compound	space group	case	theory	remark	result	observed
PbMn2Br6	C2/m	sheet, 1 layer	r2SCAN+D3(BJ)	doubtful: the k-points may have missed a band edge, or a crossing of bands	conduction-band effective mass 1.47 m_e	-
ZnO (zinc oxide)	Pbca, no. 61	-	r2SCAN+D4	-	E_form -1.63 eV atom⁻¹	ZnO (zincite, P63mc): formation enthalpy -348.3 kJ/mol, or -1.805 eV/atom (298 K)
SnZn2Pd4Ge	P4/mmm, no. 123	neutral Vac_{Zn} center (8-fold site), 32-atom supercell	HSEsol	-	mean density of states in a window of roughly ±0.4 eV centred on E_F 0.316 states/eV per atom	-
Mn3Ge (10-11)	P63/mmc, no. 194	d_slab = 9.0 Å	hybrid DFT (HSE06)	-	calculated band gap E_g 0.00 eV	bulk Mn3Ge (phase not stated): band gap 0 eV (a metal, no gap)
MnHf	Fd-3m, no. 227	-	DFT (PBEsol)	-	mean density of states in a window of roughly ±0.4 eV centred on E_F 1.232 states/eV per atom	-
SnInCu	R-3m, no. 166	neutral Vac_{Cu} center, 24-atom supercell	DFT (r2SCAN)	-	avg. 1NN radial relaxation around the defect (+ outward, − inward) -0.067 Å; maximum atomic displacement in the host lattice 0.086 Å	-
HgFr2F6	Fm-3m, no. 225	neutral Vac_{Fr} center, 36-atom simulation cell, with respect to the elemental phases	DFT (r2SCAN)	doubtful	formation energy E_f 6.48 eV	-
Rb2CrF5	P4/mmm	S substituting for F (2-fold site), 1 in 20	hybrid DFT (HSE06)	-	calculated width of the largest electronic gap close to E_F 2.389 eV; calculated ε(lowest unoccupied) − ε(highest occupied) 1.960 eV; cell spin magnetic moment 1 Bohr magnetons; maximum spin magnetic moment on a single atom 2.548 Bohr magnetons	-
AlInScN3	P3m1, no. 156	neutral N_{i} center, 48-atom supercell	DFT (PBEsol)	-	calculated ε(lowest unoccupied) − ε(highest occupied) 0.198 eV; calculated width of the largest electronic gap close to E_F 0.267 eV	-
GaZnCuIr	-	(100) thin film, approximately 10 Å thick, with Au on the outermost Cu sites	DFT (PBEsol)	-	calculated band gap E_g 0.00 eV	-
Sn3Al2Ba3	P21/m, no. 11	La_{Ba} center (9-fold site), 1 out of 12	SG4	-	calculated ε(lowest unoccupied) − ε(highest occupied) 0.000 eV	-
Al3IrCa3Si2	P-62m, no. 189	-	hybrid DFT (HSE06)	doubtful	mean density of states in a window of roughly ±0.2 eV centred on E_F 0.588 states/eV per atom	-
In5CsS8	C2/m, no. 12	neutral Vac_{In} center (site 2 of 3), 28-atom supercell	hybrid DFT (HSE06)	doubtful	calculated width of the largest electronic gap close to E_F 0.872 eV	-
tetragonal Rh2MnSb (100)	-	d_slab = 8.2 Å	BLYP	-	E_vac − E_F 3.85 eV	-
Nb2V4MoMn	Cmmm	-	SevenNet-0 (machine-learned potential)	-	atomic volume 14.5 Å^3/atom	-
Fe5Ni6Ge	Immm	-	DFT (PBEsol)	-	longitudinal wave velocity of the polycrystalline aggregate 6.115 km s⁻¹; speed of sound (shear waves, polycrystal) 3.240 km s⁻¹; Debye temperature (elastic) 486.2 K	-
ordered ScP0.5As0.5	R-3m, no. 166	N_{P} center, 1 out of 13	rev-vdW-DF2	-	mean density of states in a window of roughly ±0.4 eV centred on E_F 0.158 states/eV per atom	-
Zn2RhIr2Y3Mg	Amm2, no. 38	neutral Zn_{Rh} center, 36-atom supercell	r2SCAN+SOC	-	mean density of states in a window of roughly ±0.4 eV centred on E_F 0.519 states/eV per atom	-
VTi3C3 (001)	Cmcm, no. 63	d_slab = 10.8 Å	MS0	-	E_vac − E_F 3.90 eV	-
FeMn2GeN	I4/mcm, no. 140	-	DFT (r2SCAN)	doubtful: a missing or small moment may come from starting with too little spin, or none	unit-cell edge length a 5.219 Å; c 7.517 Å; ρ 8.187 g/cm³; average nearest-neighbor distance 1.982 Å; mean bond length at the Fe site for 2-fold coordination 1.879 Å	-
Ga6PAs4Sb	Pm, no. 6	neutral Vac_{Ga} center (next to 2 As, 1 P and 1 Sb), 24-atom simulation cell, with respect to the elemental phases	DFT (PBEsol)	doubtful	formation energy E_f 2.41 eV	-
RuWV4 (110)	P4/mmm, no. 123	d_slab = 8.4 Å	r2SCAN+SOC	-	E_vac − E_F 4.76 eV	-
CrCeS3 (010)	Pnma, no. 62	d_slab = 7.4 Å	MS0	-	net magnetization 0.80 μ_B/atom	-
Sn2ZnCd3O8	Pm, no. 6	neutral Zn_{Sn} center (site 2 of 2), 28-atom simulation cell, with respect to the elemental phases	optB88-vdW	doubtful: it includes the strain energy of another functional's geometry	formation energy E_f 3.35 eV	-
EuSeS	Cm, no. 8	-	PET-OMat-S (machine-learned potential)	-	modulus of rigidity (Hill average) 17.40 GPa; Hill Young's modulus E_H 44.44 GPa; frequency of the highest optical mode at Γ in the computed cell 384.3 cm^-1; mixing energy relative to EuSe2 and EuS2 in the Immm structure 16.25 meV/atom; Poisson's ratio ν_H in the Hill approximation 0.277; longitudinal wave velocity of the polycrystalline aggregate 3.203 km s⁻¹	-
Sn3GaPd4Y2	P-4m2, no. 115	neutral Vac_{Y} center, 30-atom supercell	DFT (r2SCAN)	-	avg. 1NN radial relaxation around the defect (+ outward, − inward) 0.002 Å; maximum atomic displacement in the host lattice 0.109 Å	-
Al2Fe3Si	P63/mmc, no. 194	-	DFT (LDA)	-	mean density of states in a window of roughly ±0.4 eV centred on E_F 0.695 states/eV per atom; spin polarization near E_F -30.83 %; maximum spin magnetic moment on a single atom 1.384 Bohr magnetons	-
CaFAt	P4/nmm, no. 129	isolated sheet, 1L nanosheet	DFT (LDA)	-	electron affinity 2.91 eV	-
LaAg2Zn10	P-1	neutral Ag-on-Zn antisite (next to 2 Ag, 1 La and 11 Zn), 26-atom cell, from the pure elements	DFT (PBEsol)	-	formation energy E_f 0.11 eV	-
CoSc2Si2	C2/m, no. 12	neutral Vac_{Sc} center (6-fold site), 30-atom simulation cell, with respect to the elemental phases	DFT (PBEsol)	-	formation energy E_f 3.40 eV	-
BiAu5S4	P-1, no. 2	As_{S} center (2-fold site), 1 out of 12	SCAN+rVV10	doubtful: it includes the strain energy of another functional's geometry	energy of substitution 0.70 eV	-
SrGa2B2O7	R32	Ge substituting for B, 1 in 8	r2SCAN+rVV10	-	cell spin magnetic moment 1 Bohr magnetons; maximum spin magnetic moment on a single atom 0.134 Bohr magnetons	-